{"compound": "Zn₄SSe₃", "space_group": "Cm, #8", "method": "MACE-MPA-0 (machine-learned potential)", "lowest optical phonon frequency at Γ (imaginary shown as negative) [cm⁻¹]": 58.18}
{"compound": "InGa₃PSb₃", "space_group": "Pmm2, #25", "system": "same cell size and shape as InAl₃PSb₃", "method": "DFT (PBEsol)", "lowest optical phonon frequency at Γ (imaginary shown as negative) [cm⁻¹]": 36.43}
{"compound": "L12 TiPd₃", "system": "ε_biax = -1% in the (001) plane", "method": "SevenNet-l3i5 (machine-learned potential)", "lowest optical phonon frequency at Γ (imaginary shown as negative) [cm⁻¹]": 56.12}
{"compound": "ZrHf₂S₂Se₄", "space_group": "P3m1, #156", "system": "same cell size and shape as ZrPt₂S₂Se₄", "method": "r²SCAN+D3(BJ)", "lowest optical phonon frequency at Γ (imaginary shown as negative) [cm⁻¹]": 35.44}